First-principles data

Formula & Space group & expt. & Method & Remark & ΔHf [eV/atom] \\
\hline
Sr2NbTiO6 & P4/mmm & - & PBE & doubtful: it includes the strain energy of another functional's geometry & -2.98 \\
monoclinic VW3Ge2Si6 & #8 & - & WC & doubtful: it includes the strain energy of another functional's geometry & -0.33 \\
rhombohedral CuScF4 & #166 & - & revPBE & - & -2.66 \\
Si2CO6 & C222 & - & PBE & - & -2.04 \\
trigonal HfTi2TaN4 & #156 & - & PBE & - & -1.46 \\
monoclinic InB4Sb5 & #8 & - & PBEsol & - & 0.41 \\
trigonal Ru2NiSi6 & #164 & - & PBE & - & -0.30 \\
tetragonal CoCu3 & #139 & - & PET-OMat-S (machine-learned potential) & - & 0.17 \\
GaYN2 & P-4m2 & - & PBE+D3(BJ) & - & -0.85 \\
orthorhombic BiCoO2S & #25 & - & rev-vdW-DF2 & not the ground state & -0.66 \\
tetragonal TiGeO4 & #115 & - & LDA & - & -2.57 \\
Al2AsN & F-43m & - & PET-OMAD-S (machine-learned potential) & - & -0.53 \\
β-germanium(IV) nitride & - & Ge3N4 (phase not stated): formation enthalpy -15.7 kcal/mol (298 K) & PBE & doubtful: it includes the strain energy of another functional's geometry & -0.02 \\
LuAlO3 & R3m & - & PBEsol & - & -3.31 \\
trigonal TaMoSe3Te & #156 & - & PBE+D3(BJ) & - & -0.58 \\
pyrochlore lead pyrotantalate & - & - & PBE & - & -2.27 \\
TaTiSi2 & Cmmm & - & MACE-MPA-0 (machine-learned potential) & - & -0.38 \\
rhombohedral HfV2Ni9 & #166 & - & PBE & - & -0.29 \\
Ba2GaSbO6 & P4/mmm & - & WC & doubtful: it includes the strain energy of another functional's geometry & -2.25 \\
rhombohedral CdZn3SSe3 & #160 & - & LDA & - & -0.66 \\
orthorhombic PtAg3 & #58 & - & PET-OMat-S (machine-learned potential) & - & -0.01 \\
orthorhombic AuBiNb2O6 & #25 & - & MACE-MPA-0 (machine-learned potential) & doubtful: it relaxed to a cell whose proportions differ from the given one's by over 8% & -1.90 \\
GaInAsN & Pmm2 & - & PBEsol & - & -0.02 \\
trigonal MnNiP2 & #164 & - & PBEsol & - & -0.54 \\
tetragonal IrCu2Al3 & #123 & - & PBE & doubtful: it includes the strain energy of another functional's geometry & -0.41 \\
tetragonal Nb5Te4 & #87 & - & MACE-MPA-0 (machine-learned potential) & - & -0.40 \\
orthorhombic HfWO5 & #38 & - & PBEsol & - & -2.69 \\
rhombohedral Mg2Cd2Zn3Se7 & #160 & - & PBE & - & -0.82 \\
rhombohedral AuSbTeSe & #160 & - & RPBE & doubtful: it includes the strain energy of another functional's geometry & 0.04 \\
cubic Ti4Co7Al6 & #229 & - & MACE-MPA-0 (machine-learned potential) & - & -0.36 \\
Ti7NbN8 & C2/m & - & SevenNet-l3i5 (machine-learned potential) & - & -1.67 \\
cubic RuCoNi2 & #216 & - & PET-OMat-S (machine-learned potential) & - & 0.22 \\